First-principles data

With rev-vdW-DF2, we obtain for the reaction NiCp(NO)* → Ni(NO)* + (Cp)* on Al/Ni-terminated NiAl(110) a Ni-C distance in the transition state (breaking bond) of 2.85 Å, a magnitude of the transition state's imaginary frequency (rigid slab) of 75 cm-1, a net Bader charge on the adsorbate in the transition state of -2.33 e and a zero-point correction to the forward barrier of -0.10 eV.